clean Si(111)-2×2 with adatoms, band of the Si-H stretch of SiH3 bonded to Si (one mode per cell) at the reacting site after the step Si2H6(g) → Si2H5* + H* (at an adatom and the nearest rest atom (bare Si and bare Si)), 1.5 nm² cell | r2SCAN+rVV10 (remark: the product may have lower forms) | harmonic wavenumber 2204 cm-1 | anharmonic wavenumber (Morse estimate) 2125 cm-1 | harmonic wavenumber with D in place of H 1591 cm-1
α-cristobalite SiO2(101) slab bearing 4.9 single silanols (≡Si-OH) per square nanometer of surface, band of the O-H stretch of OH bonded to Hf (the highest in wavenumber of 3 such; one mode per cell) at the reacting site before the step Hf-O-H* + SiH3(NiPr2) → Hf-O-SiH3* + HNiPr2 (earlier: HfCl4 binds at O-H and loses Cl as HCl, then H2O replaces the grafted group's Cl with OH, releasing HCl (three times)), 1.6 nm² cell | rev-vdW-DF2 (remark: such values missed their lab check in r2SCAN+rVV10) | harmonic wavenumber 3804 cm-1